Computed values

[RPBE on r2SCAN geometries] H/Si(100)-(2×1) (1 H per dimer atom) + HCl (0.8 nm⁻²), recoil ejection of H from the surface, hydrogen at a depth of 0.49 Å from the slab's highest atom, attached through 1 H–Si bond, recoiling perpendicularly outward, 0 K, 1.18 nm² cell (remark: the same calculation in r2SCAN missed its lab check on differences between elements' cohesive energies): frozen-geometry removal energy E_rem of neutral H = 3.35 eV